{"compound": "GaSb", "lab value": "band gap 0.72 eV (sphalerite, at Γ)", "method": "SCAN", "remark": "doubtful: the gap is so narrow that the bands may be crossed or inverted", "theoretical smallest direct gap [eV]": 0.049}
{"compound": "Li2TiF6", "space_group": "P42/mnm, #136", "system": "Bi_{Ti}, sublattice concentration 1/4", "method": "HSE06 hybrid DFT", "theoretical widest gap near the Fermi level [eV]": 2.372, "theoretical gap between filled and empty levels [eV]": 1.256, "net spin moment of the cell [μB]": 1, "largest spin moment on one atom [μB]": 0.150}
{"compound": "GaAl2As3", "space_group": "Imm2, #44", "system": "(100) surface plane, 6.0 Å thick", "method": "DFT (PBEsol)", "theoretical smallest direct gap [eV]": 0.636}
{"compound": "Ga4Al3BN4As4", "space_group": "P3m1", "method": "r2SCAN meta-GGA", "density of states within about 0.4 eV of the Fermi level [states/eV per atom]": 0.099}
{"compound": "PtZnAl4", "system": "(100) film, around 9 angstroms thick, outermost aluminum swapped out for gallium", "method": "DFT-LDA", "work function [eV]": 4.40}
{"compound": "CoNi2Si6", "space_group": "P-3m1, #164", "system": "(11-20) surface plane, 3.8 Å thick", "method": "DFT (PBE)", "theoretical band gap [eV]": 0.00}
{"compound": "MoGeSi", "space_group": "I4mm, #107", "system": "Cu_{Ge}, doped with 20% copper", "method": "DFT (PBE)", "density of states within about 0.4 eV of the Fermi level [states/eV per atom]": 0.432}
{"compound": "MoReS2Se2", "space_group": "Cm, #8", "method": "rev-vdW-DF2", "volume [Å³/atom]": 19.1}